Calculated properties

## Cu_5 on clean W-terminated WC(0001), before reaction with the surface
RPBE results
remark: the same calculation in r2SCAN+rVV10 missed its lab check
energy of the heaped or upright form less the flat-lying form: 0.75 eV